With PBEsol, we obtain for Ni2GeSi (P21/m) ((001) plane strained biaxially by -1%) (remark: doubtful) a strain energy of 2.328 meV atom⁻¹. With CHGNet 0.3.0 (machine-learned potential), we obtain for an ultrathin sheet of ScBiSb2Te6 (+1% in-plane biaxial strain) a strain energy of 0.448 meV atom⁻¹ and a mean in-plane 2D stress (positive = tensile) of 0.220 N/m. Calculations on InGaPSb (Pmm2) ((001) plane strained biaxially by -0.8%) with CHGNet 0.3.0 (machine-learned potential) (remark: doubtful: it relaxed to a cell whose proportions differ from the given one's by over 8%) yield a strain energy of 0.391 meV atom⁻¹ and an average in-plane stress (σxx + σyy)/2 (tensile > 0) of -0.252 GPa. Calculations on TiTa (Cmmm) ((001) biaxial strain, ε∥ = +3%, ε⊥ = 0) with SevenNet-0 (machine-learned potential) yield a strain energy of 28.20 meV atom⁻¹ and an average in-plane stress (σxx + σyy)/2 (tensile > 0) of 8.039 GPa. With PBE, we obtain for Pb5SSeTe3 (I4mm) (+1.6% uniaxial strain along [001], other dimensions held) a strain energy of 1.135 meV atom⁻¹ and a uniaxial tensile stress (negative in compression) of 0.647 GPa. With PBEsol, we obtain for CdMgGa4O8 (F-43m) ((001) plane strained biaxially by +1%) a strain energy of 1.050 meV atom⁻¹ and an average in-plane stress (σxx + σyy)/2 (tensile > 0) of 1.663 GPa. With CHGNet 0.3.0 (machine-learned potential), we obtain for SrCo2P2 (I4/mmm) (-0.8% uniaxial strain along [001]) a strain energy of 0.183 meV atom⁻¹ and a uniaxial tensile stress (negative in compression) of -0.399 GPa. With LDA, we obtain for Hg5Se4Te (I-4m2) (+2% uniaxial strain along [001]) a strain energy of 0.811 meV atom⁻¹ and a uniaxial tensile stress (negative in compression) of 0.454 GPa. With revPBE+D3(BJ), we obtain for Zn3SSeTe (Cm) ([010] axis strained uniaxially by -1.6%) a strain energy of 1.237 meV atom⁻¹ and a uniaxial tensile stress (negative in compression) of -1.034 GPa. With PBEsol, we obtain for PbZrO3 (Amm2) (-0.5% biaxial strain in the (010) plane) a strain energy of 0.610 meV atom⁻¹ and an average in-plane stress (σxx + σyy)/2 (tensile > 0) of -1.105 GPa. With PET-OMat-S (machine-learned potential), we obtain for HfMo2N3 (P-6m2) ((10-10) biaxial strain, ε∥ = +3%, ε⊥ = 0) a strain energy of 43.70 meV atom⁻¹ and an average in-plane stress (σxx + σyy)/2 (tensile > 0) of 20.48 GPa. With PET-OMat-S (machine-learned potential), we obtain for ZnRuP2 (R3m) ((0001) plane strained biaxially by +0.8%) a strain energy of 0.858 meV atom⁻¹ and an average in-plane stress (σxx + σyy)/2 (tensile > 0) of 0.846 GPa. Calculations on Pb3CdSe2Te2 (R3m) (+1.5% shear strain between [11-20] and [1-100]) with GFN1-xTB (tight binding) yield a strain energy of 0.551 meV atom⁻¹ and a shear stress τ of 0.426 GPa. Calculations on OsSi (Pm-3m) (+3% shear strain between [110] and [001]) with PBEsol yield a strain energy of 2.849 meV atom⁻¹ and a shear stress τ of 2.609 GPa. With LDA, we obtain for ScGaAlInO6 (R3) (ε = +1.5% along [0001], all other strain components zero) a strain energy of 2.201 meV atom⁻¹ and a uniaxial tensile stress (negative in compression) of 4.508 GPa. Calculations on Mg2SnGeO6 (R3) (-1.6% uniaxial strain along [1-100]) with PBEsol yield a strain energy of 2.288 meV atom⁻¹ and a uniaxial tensile stress (negative in compression) of -4.146 GPa.